First-principles data

Calculations on substitutional nitrogen on the tellurium site (NTe) in Ag2InGaTe4 in I-4 with HSE06 yield a transition level above valence band (0/-1) of 0.04 eV and a transition level below conduction band (0/-1) of 1.09 eV. Calculations on a vacant vanadium site (Va_V) in AgMgVO4 in Pnma with HSE06 (remark: further charges may be stable) yield a transition level above valence band (+2/-1) of 1.19 eV, a transition level below conduction band (+2/-1) of 2.63 eV, a transition level above valence band (-1/-2) of 1.65 eV, a transition level below conduction band (-1/-2) of 2.17 eV, a transition level above valence band (-2/-4) of 2.28 eV and a transition level below conduction band (-2/-4) of 1.54 eV. Calculations on substitutional oxygen on the phosphorus site (OP) in Sr2GaSiP in P21/m with HSE06 (remark: further charges may be stable) yield a transition level above valence band (+1/0) of 0.43 eV and a transition level below conduction band (+1/0) of 0.01 eV. With HSE06, we obtain for a vacant lanthanum site (VLa) in LaYTe3 in Cmcm (remark: further charges may be stable) a transition level above valence band (-1/-2) of 0.44 eV, a transition level below conduction band (-1/-2) of 0.13 eV, a transition level above valence band (-2/-3) of 0.51 eV and a transition level below conduction band (-2/-3) of 0.06 eV.